Computed values

Within r2SCAN+rVV10, vacancy-compensated Ca-doped Pca2₁ HfO2, Ca on 3.12% of cation sites and vacancies on 1.56% of O sites (ε = -3% (biaxial), (001) film, Hf31CaO63 SQS supercell, uniform P reversal, oxygen moving across the cation planes via a Pbcm structure) is found to have a saddle-point volume per cation site of 31.93 Å³ and a calculated band gap E_g (at the transition state) of 3.67 eV. Within r2SCAN+rVV10, Mg-doped orthorhombic Pbcn HfO2 with 6.25% of cation sites doped and charge-compensating O vacancies on 3.12% of O sites (stress-free, Hf30Mg2O62 SQS supercell, one configuration) is found to have a V per cation of 35.74 Å³. wurtzite AlN doped with 16.7% In on the cation sites ((0001) film, -3% biaxial strain, one Al40In8N48 SQS, lowest-barrier unconstrained switching path found, 48 f.u.) was studied in r2SCAN+rVV10, where its saddle-point volume per cation site equals 21.93 Å³, its transition-state c/a ratio equals 1.739 and its calculated band gap E_g (at the transition state) equals 2.93 eV. vacancy-compensated Ba-doped Pca2₁ HfO2, Ba on 3.12% of cation sites and vacancies on 1.56% of O sites ((001) film, -1% biaxial strain, one Hf31BaO63 SQS, lowest-barrier unconstrained switching path found, 32 f.u.) was studied in r2SCAN+rVV10, where its saddle-point volume per cation site equals 33.02 Å³ and its calculated band gap E_g (at the transition state) equals 4.53 eV. nonpolar layered hexagonal AlN in which the layers are held flat and lanthanum substitutes for 8.33% of the cations by filling neighboring basal layers in sequence (Al44La4N48 supercell, zero stress) was studied in r2SCAN+rVV10, where its V per cation equals 21.36 Å³ and its c/a ratio equals 1.292. Within r2SCAN+rVV10, NaCl-type GaN with 16.7% Mg and 8.33% Nb substitution on the cation sublattice (stress-free, Ga36Mg8Nb4N48 SQS supercell, one configuration) is found to have a V per cation of 19.31 Å³. Within r2SCAN+rVV10, Ce-alloyed polar Pca2₁ ZrO2 with Ce on 18.8% of cation sites (unstressed, one Zr26Ce6O64 SQS, uniform polarization inversion, SA-type oxygen displacement across the cation planes, Pbcm structure on the path) is found to have a saddle-point volume per cation site of 34.51 Å³ and a calculated band gap E_g (at the transition state) of 2.17 eV. Within r2SCAN+rVV10, polar orthorhombic (Pca21) ZrO2 with Ni on 3.12% of the cation sites and compensating vacancies on 1.56% of the O sites (stress-free, one quasi-random Zr31NiO63 cell, uniform polarization reversal with oxygen crossing the cation planes, through Pbcm) is found to have a saddle-point volume per cation site of 33.13 Å³ and a calculated band gap E_g (at the transition state) of 2.43 eV. wurtzite-structure AlN containing 16.7 at.% boron and 16.7 at.% lutetium relative to total cations (stress-free, Al32B8Lu8N48 SQS supercell, one configuration) was studied in r2SCAN+rVV10, where its V per cation equals 21.23 Å³, its c/a ratio equals 1.558 and its mean wurtzite u value equals 0.3881. Within r2SCAN+rVV10, Lu-doped layered hexagonal Ga0.75Sc0.25N (4.17% of cation sites, layers held flat) (stress-free, Ga34Sc12Lu2N48 SQS supercell, one configuration) is found to have a V per cation of 23.44 Å³ and a c/a ratio of 1.330. Within r2SCAN+rVV10, La-doped layered hexagonal Al0.75Sc0.25N (16.7% of cation sites, layers held flat) (Al28Sc12La8N48 SQS supercell, one configuration, coherent with wurtzite (0001) at +1% biaxial strain) is found to have a V per cation of 24.27 Å³, a c/a ratio of 1.430 and an in-plane film stress, averaged over the two in-plane directions (tensile > 0) of -12.0 GPa. Within r2SCAN+rVV10, wurtzite Al0.67Sc0.33N doped with 8.33% La on the cation sites ((0001) film, +3% biaxial strain, one Al28Sc16La4N48 SQS, lowest-barrier unconstrained switching path found, 48 f.u.) is found to have a saddle-point volume per cation site of 24.90 Å³, a transition-state c/a ratio of 1.426 and a calculated band gap E_g (at the transition state) of 2.49 eV.